Calculated properties

r2SCAN predicts that the In dopant occupying Si site 1 in layer 3 of an amorphous Ti0.50(Si,Ge)0.50 contact to Si0.5Ge0.5 (3 Ge and 1 Si nearest neighbors, sample 4) has a ΔV (doped − undoped) of 3.55 Å³, an energy left over after taking out the dopant atom of 0.0011 eV and a magnitude of the volume change remaining once the dopant is removed of 0.63 Å³.
r2SCAN predicts that Sn_Si at the a-Ti0.50Si0.50/Si contact (plane 3, site 1, 4 Si neighbours, wide sample 7) has a ΔV (doped − undoped) of 5.36 Å³, an energy left over after taking out the dopant atom of 0.0026 eV and a magnitude of the volume change remaining once the dopant is removed of 0.33 Å³.
r2SCAN gives Al for Si in plane 2 (site 3, with 1 Ti and 4 Si as neighbours) at a contact of amorphous Ti0.50Si0.50 on Si, sample 7 a ΔV (doped − undoped) of 0.803 Å³, an energy left over after taking out the dopant atom of 0.00078 eV and a magnitude of the volume change remaining once the dopant is removed of 0.10 Å³.
r2SCAN predicts that the indium dopant replacing silicon at site 4 of plane 2, next to 1 Ni, 2 Ge and 2 Si atoms, at the interface between Si0.5Ge0.5 and amorphous Ni0.50(Si,Ge)0.50 (sample 4) has a ΔV (doped − undoped) of 8.89 Å³, an energy left over after taking out the dopant atom of 0.0010 eV and a magnitude of the volume change remaining once the dopant is removed of 0.18 Å³.
r2SCAN predicts that Al for Ge in plane 3 (site 3, with 3 Ge and 1 Si as neighbours) at a contact of amorphous Ti0.33(Si,Ge)0.67 on Si0.5Ge0.5, sample 4 has a ΔV (doped − undoped) of 0.473 Å³, an energy left over after taking out the dopant atom of 0.00065 eV and a magnitude of the volume change remaining once the dopant is removed of 0.18 Å³.
r2SCAN gives As for Si in plane 1 (site 1, with 1 Co and 3 Si as neighbours) at a contact of amorphous Co0.50Si0.50 on Si, sample 2 a ΔV (doped − undoped) of 4.09 Å³, an energy left over after taking out the dopant atom of 0.00060 eV and a magnitude of the volume change remaining once the dopant is removed of 0.059 Å³.
r2SCAN predicts that Si0.5Ge0.5 contacted by amorphous Ti0.50(Si,Ge)0.50 (wide sample 7) with Se in place of Ge at site 5 of plane 3 (neighboring atoms: 2 Ge, 2 Si) has a ΔV (doped − undoped) of -2.37 Å³, an energy left over after taking out the dopant atom of 0.00046 eV and a magnitude of the volume change remaining once the dopant is removed of 0.26 Å³.
r2SCAN gives S for Ge in plane 1 (site 7, with 3 Ti, 2 Ge and 1 Si as neighbours) at a contact of amorphous Ti0.50(Si,Ge)0.50 on Si0.5Ge0.5, wide sample 3 a ΔV (doped − undoped) of 3.32 Å³, an energy left over after taking out the dopant atom of 0.0010 eV and a magnitude of the volume change remaining once the dopant is removed of 0.26 Å³.
r2SCAN gives Ga substituting for Si in plane 2 (site 1, 4 Si neighbors) at the a-Ti0.33Si0.67/Si interface, sample 2 a ΔV (doped − undoped) of 0.638 Å³, an energy left over after taking out the dopant atom of 0.00015 eV and a magnitude of the volume change remaining once the dopant is removed of 0.46 Å³.
r2SCAN gives the B dopant occupying Si site 2 in layer 4 of an amorphous Ti0.33(Si,Ge)0.67 contact to Si0.5Ge0.5 (3 Ge and 1 Si nearest neighbors, sample 4) a ΔV (doped − undoped) of -10.1 Å³, an energy left over after taking out the dopant atom of 0.00097 eV and a magnitude of the volume change remaining once the dopant is removed of 0.28 Å³.
r2SCAN gives the boron dopant occupying void site 1, next to 2 Co, in the amorphous Co0.50Si0.50 layer of a contact to silicon (sample 4) a ΔV (doped − undoped) of 2.48 Å³, an energy left over after taking out the dopant atom of -0.022 eV and a magnitude of the volume change remaining once the dopant is removed of 0.87 Å³.
r2SCAN gives the Sb dopant occupying Si site 1 in layer 4 of an amorphous Ti0.33(Si,Ge)0.67 contact to Si0.5Ge0.5 (1 Ge and 3 Si nearest neighbors, sample 4) a ΔV (doped − undoped) of 8.32 Å³, an energy left over after taking out the dopant atom of 0.00082 eV and a magnitude of the volume change remaining once the dopant is removed of 0.20 Å³.
r2SCAN gives As for Si in plane 5 (site 1, with 4 Si as neighbours) at a contact of amorphous Ti0.50Si0.50 on Si, wide sample 1 a ΔV (doped − undoped) of -0.201 Å³, an energy left over after taking out the dopant atom of -8e-05 eV and a magnitude of the volume change remaining once the dopant is removed of 0.15 Å³.
r2SCAN predicts that P substituting for Si in plane 1 (site 1, 4 Si neighbors) at the a-Zr0.50Si0.50/Si interface, sample 3 has a ΔV (doped − undoped) of 0.776 Å³, an energy left over after taking out the dopant atom of 0.031 eV and a magnitude of the volume change remaining once the dopant is removed of 0.74 Å³.
r2SCAN gives an amorphous Mo0.33Si0.67 contact on Si (sample 2) with Sb in place of the Si atom at site 9 in the film (adjacent to 6 Mo and 2 Si) a ΔV (doped − undoped) of 8.08 Å³, an energy left over after taking out the dopant atom of 0.023 eV and a magnitude of the volume change remaining once the dopant is removed of 0.79 Å³.
r2SCAN predicts that B substituting for Si in plane 3 (site 1, 4 Si neighbors) at the a-Ti0.50Si0.50/Si interface, sample 26 has a ΔV (doped − undoped) of -11.6 Å³, an energy left over after taking out the dopant atom of 0.0014 eV and a magnitude of the volume change remaining once the dopant is removed of 0.36 Å³.